Simulation summary

According to a mean-field microkinetic model on r²SCAN+rVV10//rev-vdW-DF2 (worse than guessing on published processes), ruthenium thermal ALD on the Ru(0001) surface by alternating Ru(TMM)(CO)3 and HCHO pulses (doses: 10 Pa for 2 s then 100 Pa for 10 s, with 5 s purges, tmm: trimethylenemethane) (remark: this model missed its lab check; the model has no sink for the precursor's carbon, so any that stays limits growth; self-limited growth, with solid C favoured) has a net Ru GPC at 200 °C of 0.75 atoms/nm², a net Ru GPC at 300 °C of 3.1 atoms/nm² and a net Ru GPC at 400 °C of 3.5 atoms/nm². According to a mean-field microkinetic model on r²SCAN+rVV10//rev-vdW-DF2 (worse than guessing on published processes), thermal ALD of RuSi on Ru/Si-terminated CsCl-type RuSi(110) from Ru(EtCp)2, then Si3H8 (doses: 10 Pa for 2 s then 100 Pa for 10 s, with 5 s purges) (remark: this model missed its lab check; growth from the precursor alone may be false; the model has no sink for the precursor's carbon, so any that stays limits growth; no growth of RuSi, with solid SiC favoured; that may be false, as this functional puts deposition too far uphill) has a net Ru GPC at 400 °C of 0.00 atoms/nm² and a net Si GPC at 400 °C of 0.00 atoms/nm².